Relaxed structures from a DFT study of the reaction GaCl3(g) + H* → GaCl2* + HCl(g) (exchange with a surface group; the two bonds swap partners) at a surface Ge atom on H-covered Ge(111)

They can include metastable forms and reference structures, such as a clean host or a free molecule. Learned potentials proposed many of the starting structures, and made any amorphous part.

A slab (Cl3GaGe72H18), relaxed in r2SCAN+rVV10 with the first 27 atoms held:
94
Lattice="12.0007 0 0 -6.0004 10.3929 0 0 0 27.5" pbc="T T F"
H 0 0 6
H 4 0 6
H 8.001 0 6
H -2 3.464 6
H 2 3.464 6
H 6 3.464 6
H -4 6.929 6
H 0 6.929 6
H 4 6.929 6
Ge 0 0 7.54
Ge 4 0 7.54
Ge 8.001 0 7.54
Ge -2 3.464 7.54
Ge 2 3.464 7.54
Ge 6 3.464 7.54
Ge -4 6.929 7.54
Ge 0 6.929 7.54
Ge 4 6.929 7.54
Ge 0 2.309 8.357
Ge 4 2.309 8.357
Ge 8.001 2.309 8.357
Ge -2 5.774 8.357
Ge 2 5.774 8.357
Ge 6 5.774 8.357
Ge -4 9.238 8.357
Ge 0 9.238 8.357
Ge 4 9.238 8.357
Ge 0.002 2.309 10.794
Ge 4.003 2.309 10.795
Ge 8.003 2.308 10.794
Ge -1.997 5.772 10.795
Ge 2.002 5.772 10.795
Ge 6.002 5.772 10.795
Ge -3.998 9.237 10.793
Ge 0.003 9.237 10.794
Ge 4.002 9.237 10.795
Ge 2.004 1.152 11.609
Ge 6.004 1.152 11.611
Ge 10.005 1.152 11.611
Ge 0.005 4.617 11.615
Ge 4.003 4.617 11.615
Ge 8.004 4.617 11.611
Ge -1.996 8.081 11.609
Ge 2.004 8.08 11.614
Ge 6.004 8.081 11.609
Ge 2.006 1.145 14.054
Ge 6.006 1.15 14.056
Ge 10.007 1.151 14.056
Ge 0.005 4.615 14.063
Ge 4.008 4.615 14.063
Ge 8.007 4.616 14.056
Ge -2 8.083 14.053
Ge 2.006 8.081 14.062
Ge 6.011 8.082 14.053
Ge -1.994 3.459 14.874
Ge 2.008 3.453 14.875
Ge 6.01 3.458 14.874
Ge -3.993 6.923 14.877
Ge 0.001 6.928 14.874
Ge 4.014 6.927 14.874
Ge -5.993 10.388 14.877
Ge -1.992 10.389 14.877
Ge 2.008 10.39 14.875
Ge 2.01 3.41 17.324
Ge -1.993 3.457 17.313
Ge 6.013 3.457 17.313
Ge -3.992 6.926 17.317
Ge -0.034 6.948 17.322
Ge 4.052 6.946 17.323
Ge -5.99 10.387 17.318
Ge -1.993 10.386 17.317
Ge 2.009 10.39 17.313
Ge 2.009 5.768 17.932
Ge -0.007 2.296 18.117
Ge 4.029 2.295 18.116
Ge 8.012 2.303 18.102
Ge -2.006 5.757 18.115
Ge 6.027 5.755 18.116
Ge -3.991 9.232 18.107
Ge 4.008 9.25 18.116
Ge 0.012 9.251 18.116
H 2.011 5.77 19.541
H 8.014 2.302 19.642
H -3.987 9.231 19.647
H -0.009 2.292 19.653
H 4.036 2.292 19.652
H -2.006 5.754 19.651
H 6.033 5.753 19.653
H 0.013 9.252 19.653
H 4.011 9.251 19.652
Ga 2.012 5.764 21.328
Cl 2.016 3.655 21.658
Cl 0.184 6.813 21.668
Cl 3.837 6.82 21.665

A slab (Cl2GaGe72H17), relaxed in r2SCAN+rVV10 with the first 27 atoms held:
92
Lattice="12.0007 0 0 -6.0004 10.3929 0 0 0 27.5" pbc="T T F"
H 0 0 6
H 4 0 6
H 8.001 0 6
H -2 3.464 6
H 2 3.464 6
H 6 3.464 6
H -4 6.929 6
H 0 6.929 6
H 4 6.929 6
Ge 0 0 7.54
Ge 4 0 7.54
Ge 8.001 0 7.54
Ge -2 3.464 7.54
Ge 2 3.464 7.54
Ge 6 3.464 7.54
Ge -4 6.929 7.54
Ge 0 6.929 7.54
Ge 4 6.929 7.54
Ge 0 2.309 8.357
Ge 4 2.309 8.357
Ge 8.001 2.309 8.357
Ge -2 5.774 8.357
Ge 2 5.774 8.357
Ge 6 5.774 8.357
Ge -4 9.238 8.357
Ge 0 9.238 8.357
Ge 4 9.238 8.357
Ge 0.001 2.308 10.794
Ge 4.003 2.308 10.794
Ge 8.002 2.308 10.794
Ge -1.999 5.772 10.794
Ge 2.002 5.772 10.795
Ge 6.003 5.772 10.794
Ge -3.998 9.238 10.793
Ge 0.003 9.237 10.794
Ge 4.002 9.238 10.795
Ge 2.004 1.153 11.61
Ge 6.004 1.153 11.612
Ge 10.004 1.154 11.613
Ge 0.002 4.616 11.611
Ge 4.004 4.617 11.612
Ge 8.004 4.616 11.612
Ge -1.997 8.082 11.609
Ge 2.004 8.081 11.612
Ge 6.005 8.081 11.607
Ge 2.005 1.15 14.056
Ge 6.005 1.15 14.058
Ge 10.006 1.153 14.06
Ge 0.001 4.613 14.057
Ge 4.007 4.616 14.058
Ge 8.007 4.614 14.058
Ge -1.998 8.083 14.055
Ge 2.007 8.081 14.058
Ge 6.009 8.082 14.051
Ge -1.995 3.46 14.886
Ge 2.005 3.46 14.869
Ge 6.008 3.459 14.875
Ge -3.994 6.924 14.874
Ge 0.005 6.924 14.865
Ge 4.012 6.927 14.869
Ge -5.994 10.389 14.873
Ge -1.994 10.39 14.878
Ge 2.007 10.389 14.877
Ge 2.001 3.446 17.312
Ge -1.993 3.46 17.33
Ge 6.013 3.459 17.315
Ge -3.991 6.924 17.314
Ge -0.012 6.927 17.308
Ge 4.033 6.935 17.31
Ge -5.992 10.39 17.311
Ge -1.999 10.386 17.321
Ge 2.012 10.387 17.318
Ge 0.004 2.299 18.113
Ge 4.013 2.306 18.098
Ge 8.008 2.301 18.108
Ge -1.999 5.768 18.116
Ge 2.019 5.778 18.056
Ge 6.019 5.764 18.105
Ge -3.998 9.23 18.104
Ge 0.01 9.235 18.097
Ge 4.014 9.238 18.108
H 4.005 2.314 19.641
H 8.004 2.296 19.648
H 6.011 5.762 19.644
H -4.006 9.225 19.645
H 0.01 9.223 19.639
H 4.022 9.235 19.646
H 0.019 2.283 19.651
H -1.996 5.784 19.654
Ga 1.982 5.784 20.46
Cl 0.41 4.838 21.568
Cl 3.457 6.724 21.697
